Compound & Case & Theory & Remark & Result \\
\hline
subsurface interstitial O under the Si/Ti-terminated Ti5Si3(0001) surface & 2.1 O atoms/nm², most stable site up to 2.15 Å deep & r2SCAN+rVV10 on rescaled rev-vdW-DF2 geometries & the same calculation in rev-vdW-DF2 missed its lab check on pure metals; the slab may have a lower magnetic state & absorption energy (μ_O = E(H$_{2}$O) − E(H$_{2}$), gas-phase references, exothermic negative) -3.61 eV; ΔE vs. O(ads) -0.33 eV \\
subsurface interstitial N under the stepped Ru(10-15) surface & 1.0 N atoms/nm², most stable site 2.15 to 4.3 Å deep & BEEF-vdW on rescaled rev-vdW-DF2 geometries & the same calculation in rev-vdW-DF2 missed its lab check on pure metals & E$_{abs}$ = E(host + N) − E(host) − [E(NH$_{3}$, gas) − 3/2 E(H$_{2}$, gas)] 2.70 eV; ΔE vs. N(ads) 3.00 eV \\
interstitial O beneath the Si-terminated C49-TiSi$_{2}$(021) surface & axes a < c < b, 1.2 O atoms/nm², most stable site 2.37 to 4.73 Å deep & BEEF-vdW on rescaled rev-vdW-DF2 geometries & the same calculation in rev-vdW-DF2 missed its lab check on pure metals; the real surface would probably be partly covered by its own adatoms & absorption energy (μ_O = E(H$_{2}$O) − E(H$_{2}$), gas-phase references, exothermic negative) 1.86 eV; ΔE vs. O(ads) 3.07 eV \\
interstitial carbon just below the titanium (0001) surface & C: 1.9 at./nm², strongest-binding site ≤ 2.15 Å deep & rev-vdW-DF2 & this method missed its lab check on pure metals; magnetic, but relaxed without spin & E$_{abs}$ (C reference: CH$_{4}$(g) − 2 H$_{2}$(g), exothermic if < 0) -0.34 eV; ΔE vs. C(ads) -0.73 eV \\
interstitial boron just below the copper (110) surface & B: 1.8 at./nm², strongest-binding site ≤ 2.15 Å deep & BEEF-vdW on rescaled rev-vdW-DF2 geometries & the same calculation in rev-vdW-DF2 missed its lab check on pure metals; a host atom moved far off its site & E$_{abs}$ = E(host + B) − E(host) − [E(BH$_{3}$, gas) − 3/2 E(H$_{2}$, gas)] 0.40 eV; ΔE vs. B(ads) -0.03 eV \\
interstitial carbon just below the molybdenum (100) surface & C: 1.3 at./nm², strongest-binding site ≤ 2.15 Å deep & BEEF-vdW on rescaled rev-vdW-DF2 geometries & the same calculation in rev-vdW-DF2 missed its lab check on pure metals & E$_{abs}$ (C reference: CH$_{4}$(g) − 2 H$_{2}$(g), exothermic if < 0) 1.64 eV; ΔE vs. C(ads) 1.75 eV \\
subsurface interstitial B under the Rh(110) surface & 1.6 B atoms/nm², most stable site 2.15 to 4.3 Å deep & RPBE on rescaled rev-vdW-DF2 geometries & the same calculation in rev-vdW-DF2 missed its lab check on pure metals & E$_{abs}$ = E(host + B) − E(host) − [E(BH$_{3}$, gas) − 3/2 E(H$_{2}$, gas)] -1.00 eV; ΔE vs. B(ads) 0.55 eV \\